Simulation summary

Co(iPr-dad)2 adsorbed on Co/Si-terminated CoSi(100) precovered with 0.6 iPr-dad per nm², 1.56 nm² cell, iPr-dad: 1,4-diisopropyl-1,4-diazabutadiene by rev-vdW-DF2 (remark: this method missed its lab check on clean surfaces) → adsorption energy (negative if bound) -1.78 eV, change in adsorption energy from the clean surface (positive if weaker) 0.38 eV
Ir(EtCp)(cod) adsorbed on Ir(211) precovered with 1.1 (EtCp) per nm², 1.82 nm² cell, cod: 1,5-cyclooctadiene by RPBE//rev-vdW-DF2 (remark: the same calculation in rev-vdW-DF2 missed its lab check on clean surfaces; the layer rearranges into a higher form than its reference, and a lower one may exist; an adsorbate's ring lies on the surface, and has nearly left its metal; the search may have missed a lower arrangement of the layer) → adsorption energy (negative if bound) 0.41 eV, change in adsorption energy from the clean surface (positive if weaker) 1.02 eV
aniline adsorbed on amorphous Si3N4 with 4.3 F and 4.3 NH per nm², adsorbed as the whole molecule, 0.86 per square nanometre by RPBE-D3//r²SCAN+rVV10 (remark: not checked against measurements; one small patch, and a learned potential made the glass; the surface is metastable, as it has a lower form) → adsorption energy (negative if bound) -0.87 eV
HCl adsorbed on Si-terminated NiSi2(111) precovered with 9.5 Cl per nm², 1.15 nm² of surface per periodic cell by r²SCAN+rVV10//rev-vdW-DF2 (remark: the same calculation in rev-vdW-DF2 missed its lab check on clean surfaces; the surface itself rearranges) → adsorption energy (negative if bound) -0.20 eV, change in adsorption energy from the clean surface (positive if weaker) -0.01 eV
HCOOH on amorphous HfO2 bearing 6.7 nm⁻² F, adsorbed as the whole molecule, 0.84 per square nanometre by r²SCAN+rVV10 (remark: not checked against measurements; one small patch, and a learned potential made the glass; the surface is metastable, as it has a lower form; at best metastable, as a reacted form is lower in r2SCAN+rVV10; a bond of the surface opens) → adsorption energy (negative if bound) -1.58 eV
NO adsorbed on a free monolayer of WS2, coverage 0.72 per nm², intact by RPBE-D3//r²SCAN+rVV10 (remark: not checked against measurements) → adsorption energy (negative if bound) -0.13 eV
Sc(Me-amd)Cp2 adsorbed on Al/Sc-terminated Al3Sc(111) precovered with 10.3 Sc per nm², 2.03 nm² cell, Me-amd: N,N'-dimethylacetamidinate by r²SCAN+rVV10//rev-vdW-DF2 (remark: the same calculation in rev-vdW-DF2 missed its lab check on clean surfaces; may include the slab's own magnetism; the program warned about an electronic state; an adsorbate's ring lies on the surface, and has nearly left its metal; an adsorbed state may be short-lived; it may split as it lands) → adsorption energy (negative if bound) -4.17 eV
AlI3 adsorbed on the mixed aluminum/cobalt-terminated (110) face of CoAl already covered with 3.3 iodine atoms per square nanometer, 0.91 nm² of surface per periodic cell by r²SCAN+rVV10//rev-vdW-DF2 (remark: the same calculation in rev-vdW-DF2 missed its lab check on clean surfaces; the slab's lower magnetic state isn't used) → adsorption energy (negative if bound) -2.93 eV